First-principles data

## monoclinic CuAmBr$_{6}$ in No. 12
r2SCAN+U+rVV10 results
band centre from the Fermi level (filled shells, Br 4p): -2.00 eV

## HfTaCAs in P-6m2
r²SCAN results
band centre from the Fermi level (filled shells, As 4s): -11.75 eV
electrons per atom (filled shells, As 4p): 3.7
band centre from the Fermi level (filled shells, As 4p): -3.76 eV

## rhombohedral Li$_{4}$AgNp$_{3}$Se$_{8}$ in No. 166
r²SCAN results
band centre from the Fermi level (filled shells, Se 4p): -2.66 eV

## La2Ni4SbAs3 in P-4m2
r²SCAN results
band centre from the Fermi level (filled shells, As 4p): -4.01 eV